First-principles data

[r2SCAN] Si2 Ti1 (Cmcm), vacancy-assisted nickel migration, substituting for Ti, with an Ti vacancy partner, cell setting a < c < b, rich conditions bounded by the elemental phases or by spontaneous vacancy formation, other compounds neglected (remark: this method missed its lab check; diffusion in real samples may be far faster): activation energy of diffusion with equilibrium vacancies, Ti-rich = 6.42 eV, activation energy of diffusion with equilibrium vacancies, Si-rich = 5.01 eV
[r2SCAN] Ni2 Si1 (Pnma), vacancy-assisted iridium migration, Ni-site species + V_Ni pair, cell setting b < a < c, chemical-potential range cut off by elemental precipitation or spontaneous vacancies, stability against other compounds not imposed (remark: this method missed its lab check; diffusion in real samples may be far faster): activation energy of diffusion with equilibrium vacancies, Ni-rich = 2.42 eV, activation energy of diffusion with equilibrium vacancies, Si-rich = 1.63 eV
[r2SCAN] Ir1 Si1 (Pnma), vacancy-assisted niobium migration, Ir-site species + V_Ir pair, cell setting b < a < c, chemical-potential range cut off by elemental precipitation or spontaneous vacancies, stability against other compounds not imposed (remark: this method missed its lab check; an upper bound; diffusion in real samples may be far faster): activation energy of diffusion with equilibrium vacancies, Ir-rich = 4.76 eV, activation energy of diffusion with equilibrium vacancies, Si-rich = 3.30 eV
[optB86b-vdW on r2SCAN geometries] N1 Nb2 (P3̄1m), vacancy-assisted magnesium migration, Nb sublattice, paired with V_Nb, rich limits at the elemental references or the onset of spontaneous vacancy formation, other compounds not considered (remark: the same calculation in r2SCAN missed its lab check; diffusion in real samples may be far faster): activation energy of diffusion with equilibrium vacancies, Nb-rich = 6.23 eV, activation energy of diffusion with equilibrium vacancies, N-rich = 4.65 eV